## amorphous InGaO_x (In/Ga = 3/1), defect-free
HSE06 ΔSCF on r²SCAN geometries results
remark: such values missed their lab check; a learned potential made the glass
shift of the mean BE(O 1s) − BE(In 3d) versus crystalline In₂O₃, maximum over 8 quenched samples: -0.01 eV
1σ scatter of the shift in mean BE(O 1s) − mean BE(In 3d) over 8 quenched structures: 0.03 eV

## clean NiAl(110), Ta atom (in a molecule with no bond to the surface; bonded to 5 N) of intact adsorbed Ta(NMe2)5, coverage 1.08 per nm²
r²SCAN on r²SCAN+rVV10 geometries results
remark: a charge-transfer final state, so the main line may lie higher
q_Bader(Ta) with the core hole (hole charge included): 2.20 e
adsorbate Bader electron gain in the core-hole state (overstates charge transfer): 0.56